First-principles data

Compound  Case  Functional  Remark  Thermochemical reaction threshold ΔE(0 K) [eV]
polar dissociation of an isolated AlF2I molecule to AlF2⁺ and I⁻ by electron impact  -  CCSD(T)//ωB97X-D3(BJ)  not checked against measurements  9.14
gas-phase dissociative ionization e⁻ + CF3C≡CF → CF3CC + F⁺ + 2 e⁻  parent molecule: tetrafluoropropyne  B2GP-PLYP-D3(BJ)//ωB97X-D3(BJ)  this method's mean absolute error is over its lab check's limit  23.07
dissociative electron attachment to gas-phase SnOCl yielding Cl⁻ and SnO  -  CCSD(T)//ωB97X-D3(BJ)  not checked against measurements  -1.86
gas-phase dissociative ionization e⁻ + Zr(iPr)Cl3 → ZrCl3 + iPr⁺ + 2 e⁻  -  PBE0-D3(BJ)//ωB97X-D3(BJ)  not checked against measurements  9.97
the gas-phase dissociative ionization e⁻ + AlMe3(OH2) → AlMe2(OH2)⁺ + CH3 + 2 e⁻  -  r²SCAN-D4//ωB97X-D3(BJ)  not checked against measurements  8.45
gas-phase DEA channel Ti(SiH3)4 + e⁻ → Ti(SiH3)3 + SiH3⁻  -  r²SCAN-D4//ωB97X-D3(BJ)  not checked against measurements  0.50
gas-phase dissociative electron attachment e⁻ + SiMe2(NH2) → SiMe2 + NH2⁻  -  B2GP-PLYP-D3(BJ)//ωB97X-D3(BJ)  not checked against measurements  2.83
dissociative electron attachment to gas-phase SnH3F yielding H⁻ and SnH2F  -  CCSD(T)//ωB97X-D3(BJ)  not checked against measurements  2.49